compound  space group  system  theory  remark  result
Gd:ZrO2 in the antipolar Pbca phase, 12.5 cation% Gd, with compensating V_O on 3.12% of O sites  -  εxx = εyy = -2% referred to the polar phase's (001) plane, this phase's own lowest-energy orientation, one SQS realization, Zr28Gd4O62  r²SCAN+rVV10  -  cell volume normalized per cation site 34.49 Å3; mean in-plane stress (tensile positive) -1.5 GPa
sapphire (aluminum oxide)  -  Hg on the Al site (Hg_Al), charge +2, spin 1/2, about C1 symmetry, nucleus: O with 3 Al at 1.93 to 2.11 Å and 1 Hg at 2.05 Å, 2.68 Å from the atom with the most spin  r²SCAN on HSE06 geometries  -  ¹⁷O quadrupole coupling constant -8.70 MHz; spin density integrated over the atom's Voronoi cell 0.049 electrons
gaseous Si(OMe)  -  name: methoxosilicon  G0W0@ωB97X-D3(BJ)//ωB97X-D3(BJ)  not checked against measurements  BE of occupied level 7 (levels counted from the highest, degeneracies grouped) 16.0 eV; BE of occupied level 8 (levels counted from the highest, degeneracies grouped) 16.1 eV; BE of occupied level 9 (levels counted from the highest, degeneracies grouped) 17.6 eV; BE of occupied level 10 (levels counted from the highest, degeneracies grouped) 23.0 eV; BE of occupied level 11 (levels counted from the highest, degeneracies grouped) 31.5 eV
a-In–Ga–Zn–O with cation ratio In:Ga:Zn = 3:2:1  -  In atom (bonded to 6 O at 2.11 to 2.42 Å), quenched, defect-free, sample ID 7  LAK on r²SCAN geometries  such values missed their lab check, which had only other elements; a learned potential made the glass  quadrupole coupling constant C_Q of ¹¹⁵In -104 MHz
solid C6H12BNO3 (SMILES C1C[N+]23CCO[B-]2(O1)OCC3)  -  molecular crystal, space group Pca21, 4 formula units per primitive cell  rev-vdW-DF2  this method missed its lab check on differences between like compounds; the molecule's bonding changes as it leaves the crystal; this functional's sublimation energies depend on the pseudopotentials  ΔE_sub (static, no vibrations) 124.3 kJ/mol; enthalpy change on sublimation at 298 K 117.4 kJ/mol; cohesive energy of the crystal relative to unrelaxed molecules 132.3 kJ/mol; ΔE_intra (crystal conformation → relaxed gas-phase conformation) -8.0 kJ/mol
diamond (carbon)  -  interstitial Na atom (Na_i), defect charge of -1  HSE06  from a small supercell, whose images affect the defect strongly  on-site spring constant k_min of sodium in the most compliant direction 32.8 eV/Å²; on-site force constant of Na along the intermediate principal axis 39.0 eV/Å²; on-site force constant of Na along the stiffest direction 79.7 eV/Å²
the reaction AlH(CH3)2* → AlH(CH3)* + CH3* on Al/Sc-terminated Al3Sc(111) precovered with 8.6 CH3 per nm²  -  1.16 nm² cell  r²SCAN+rVV10//rev-vdW-DF2  the same calculation in rev-vdW-DF2 missed its lab check on clean surfaces' barriers; the layer rearranges into a higher form than its reference, and a lower one may exist  reverse activation barrier from the separately adsorbed products 0.36 eV
bare Mo(110)  -  band of the bend of NH bonded to two Mo and N (the lower in wavenumber of 2 such; one mode per cell) at the reacting site after the step N2H4 → NHNH2* + H* (N2H4 dissociates at a bond to H), 1.1 nm² cell  r²SCAN+rVV10  such values missed their lab check in r2SCAN+rVV10; the product may have lower forms  band position (harmonic approximation) 691 cm^-1; harmonic wavenumber after deuteration (H → D) 525 cm^-1
amorphous indium-zinc oxide (1:1 In:Zn)  -  O atom (bonded to 3 In and 1 Zn at 2.08 to 2.19 Å), quenched, defect-free, sample ID 7  LAK on r²SCAN geometries  such values missed their lab check; a learned potential made the glass  ¹⁷O quadrupolar coupling constant C_Q 3.12 MHz
bare Cu2O(111) surface  -  C atom (in CH3; bonded to 3 H, and to O of the surface; one of 2 alike) of reacted AlMe3 (split into CH3Al (on O), CH3 (on O) and CH3CuO (with CuO from the slab, with no bond to the surface)), adsorbed at a surface density of 0.81 × 10¹⁴ per cm²  r²SCAN on r²SCAN+rVV10 geometries  another termination may be more stable; the surface is metastable, as it has a lower form; includes a rearrangement of the slab; other products may be lower  ground-state q_Bader(C) 0.52 e; CLS_max − CLS_min for C 1s over like atoms (initial state) 0.17 eV
hexagonal MoP (molybdenum phosphide)  P-6m2  Ag on the Mo site (Ag_Mo), chemical potentials bounded by the elemental phases or spontaneous vacancy formation, competing compounds not considered  PBEsol on r²SCAN geometries  not checked against measurements  dissolution energy of Ag from bulk Ag (Mo-rich) 3.31 eV; dissolution energy of Ag from bulk Ag (P-rich) 1.79 eV
AlClI adsorbed on Al-terminated NiAl(100)  -  -  rev-vdW-DF2  some starts fell apart, so it may be short-lived  Bader net charge Q_ads -0.79 e; adsorption-induced work function shift Δφ for a surface area of 1.0 nm² per adsorbate 0.68 eV; highest harmonic wavenumber of the adsorbate 506 cm^-1
W(110), with half a layer of O in threefold hollows (2×1)  -  band of the C-H stretch of CH3 bonded to N (the lower in wavenumber of 2 such; one mode per cell) at the reacting site after the step SiMe3(NMe2) → SiMe3* + NMe2*, 1.1 nm² cell  rev-vdW-DF2  the product may have lower forms  mean bond length ⟨r⟩ of the stretching bonds 1.118 angstrom
rupture of the Si–Si bond in SiH2F-SiH3 (a cluster representing silicon) by hydrolysis in aqueous medium with H3PO4 as promoter  -  associative alternative to the lowest reaction path identified, at 1 M etchant with 3 more explicit waters  LC-ωPBE-D3(BJ)/SMD//B3LYP-D4  this method missed its lab check  activation free energy at 25 °C (largest rise from the reactants or any earlier minimum) 115.0 kJ/mol
bare Pd(111) surface  -  Si atom (in Cl3Si; bonded to 3 Cl, and to 3 Pd of the surface) of reacted SiCl4 (split into Cl3Si (on Pd) and Cl (on Pd)), adsorbed at a surface density of 0.95 × 10¹⁴ per cm²  RPBE ΔSCF on r²SCAN+rVV10 geometries  not checked against measurements; other products may be lower  shift in Si 2p3/2 core ionisation energy (binding energy plus adsorbate-free surface work function) relative to silicon attached to 4 Cl in SiCl4 gas -3.79 eV
a-In–Ga–Zn–O with cation ratio In:Ga:Zn = 1:3:6  -  O atom (bonded to 1 Ga and 3 Zn at 1.84 to 2.12 Å), quenched, defect-free, sample ID 7  LAK on r²SCAN geometries  such values missed their lab check; a learned potential made the glass  ¹⁷O quadrupolar coupling constant C_Q -2.00 MHz